{"compound": "bare θ-TaN(0001), ending in Ta", "system": "surface Ta atom (bonded to 3 N, and to 2 F of the adsorbate; 0.1 Å above the adsorbate-free surface's top heavy atom) beside reacted MoF6 (split into F4Mo (on Ta) and 2 × F (on Ta)), coverage 1.12 per nm²", "method": "r²SCAN ΔSCF on r²SCAN+rVV10 geometries", "remark": "its lab check passed, but had no case like this; the surface is metastable, as it has a lower form; its calibration, in a metal, may not carry over; other products may be lower", "Ta 4f7/2 core-level binding energy relative to EF (calibrated against one experimental peak) [eV]": 23.28}
{"compound": "bare Ta(110) slab", "system": "surface Ta atom (bonded to 10 Ta, and to N of the adsorbate; 0.2 Å above the adsorbate-free surface's top heavy atom; one of 2 alike) beside reacted N2O (split into N2 (on Ta) and O (on Ta)), coverage 0.81 per nm²", "method": "RPBE ΔSCF on r²SCAN+rVV10 geometries", "remark": "other products may be lower", "Ta 4f7/2 core-level binding energy relative to EF (calibrated against one experimental peak) [eV]": 22.39, "XPS chemical shift of Ta 4f7/2 from the substrate component [eV]": 0.83}